DFT results

DD-r2SCAN run on rutile SnO2 in P42/mnm, Mo-on-Sn substitution, N↑ − N↓ equivalent to 1 μB at q = +1 and 2 μB at q = 0 (remark: such values missed their lab check) finished: emission width at 0 K (hole capture at charge 0) = 0.58 eV
HISS run on CdTe, Re-on-Cd substitution, net spin moment: 0 μB for charge +1, 1 μB for charge 0, metastable defect configuration for charge 0 (remark: a lower electronic state was found; such values missed their lab check) finished: emission width at 0 K (electron capture at charge +1) = 0.13 eV, emission width at 0 K (hole capture at charge 0) = 0.13 eV
r2SCAN run on 4H-SiC in P63mc, Mg-on-Si substitution paired with a B-on-C substitution, carbon and silicon sites both quasi-cubic, net magnetic moments of 2 and 1 μB for charge states +1 and 0 respectively, charge state 0 in a metastable configuration (remark: one charge is never the lowest (negative U); such values missed their lab check) finished: emission width at 0 K (hole capture at charge 0) = 0.37 eV
HISS run on Si, interstitial C atom paired with a substitutional Al dopant, net spin moment: 1 μB for charge 0, 0 μB for charge -1, metastable defect configuration for charge 0 (remark: such values missed their lab check) finished: emission width at 0 K (electron capture at charge 0) = 0.16 eV, emission width at 0 K (hole capture at charge -1) = 0.16 eV
DD-r2SCAN run on zinc-blende InP in F-43m, Ti on In's site, net spin 0 μB at charge +1 and 1 μB at charge 0 (remark: such values missed their lab check) finished: emission width at 0 K (electron capture at charge +1) = 0.16 eV, emission width at 0 K (hole capture at charge 0) = 0.17 eV
HSE06 run on C in Fd-3m, Sc on C's site, net spin 1 μB at charge 0 and 0 μB at charge -1 (remark: such values missed their lab check) finished: emission width at 0 K (electron capture at charge 0) = 0.21 eV
DD-r2SCAN run on corundum (Al2O3), Au-on-Al substitution, N↑ − N↓ equivalent to 1 μB at q = -1 and 0 μB at q = -2 (remark: such values missed their lab check) finished: emission width at 0 K (electron capture at charge -1) = 0.62 eV, emission width at 0 K (hole capture at charge -2) = 0.56 eV
HISS run on beta-Ga2O3, O vacancy paired with a C-on-O substitution, 3-fold Ga-coordinated O site (mean distance 1.91 Å) and 4-fold Ga-coordinated O site (mean distance 2.01 Å), total magnetic moment 0 μB for q = +2 and 1 μB for q = +1, metastable configuration for q = +2 (remark: one charge is never the lowest (negative U); the host also self-traps holes; such values missed their lab check) finished: emission width at 0 K (hole capture at charge +1) = 0.53 eV
HISS run on MgO, N-on-O substitution, N↑ − N↓ equivalent to 2 μB at q = +1 and 1 μB at q = 0 (remark: such values missed their lab check) finished: emission width at 0 K (electron capture at charge +1) = 0.72 eV
DD-r2SCAN run on ZrSiO4 in I41/amd, P on Si's site, net spin 1 μB at charge -2 and 0 μB at charge -3, in a metastable form at charge -2 (remark: it has rearranged away from the named sites; one charge is never the lowest (negative U); such values missed their lab check) finished: emission width at 0 K (hole capture at charge -3) = 0.57 eV
DD-r2SCAN run on m-HfO2, O self-interstitial paired with an interstitial H atom, net spin moment: 1 μB for charge -2, 0 μB for charge -3, metastable defect configuration for charge -2 (remark: one charge is never the lowest (negative U); the pair isn't bound at some charges; such values missed their lab check) finished: emission width at 0 K (electron capture at charge -2) = 0.74 eV
DD-r2SCAN run on AlN, interstitial H atom paired with a B-on-Al substitution, net spin moment: 1 μB for charge 0, 0 μB for charge -1, metastable defect configuration for charge -1 (remark: one charge is never the lowest (negative U); such values missed their lab check) finished: emission width at 0 K (hole capture at charge -1) = 0.79 eV
DD-r2SCAN run on α-BeO, F-on-O substitution, net spin moment: 1 μB for charge -2, 0 μB for charge -3, metastable defect configuration for charge -3 (remark: one charge is never the lowest (negative U); such values missed their lab check) finished: emission width at 0 K (hole capture at charge -3) = 0.71 eV
HSE06 run on GaP, Ni-on-Ga substitution, N↑ − N↓ equivalent to 2 μB at q = -1 and 1 μB at q = -2 (remark: such values missed their lab check) finished: emission width at 0 K (electron capture at charge -1) = 0.14 eV, emission width at 0 K (hole capture at charge -2) = 0.15 eV
HISS run on alpha-quartz GeO2 in P3121, Mg-on-Ge substitution, net spin moment: 4 μB for charge +2, 3 μB for charge +1, metastable defect configuration for charge +1 (remark: it has rearranged away from the named sites; the same atoms are lower as another defect; the spin is unsure; such values missed their lab check) finished: emission width at 0 K (electron capture at charge +2) = 0.57 eV
DD-r2SCAN run on HfZrO4 in Pc, O self-interstitial, N↑ − N↓ equivalent to 1 μB at q = +1 and 0 μB at q = 0 (remark: one charge is never the lowest (negative U); such values missed their lab check) finished: emission width at 0 K (electron capture at charge +1) = 0.59 eV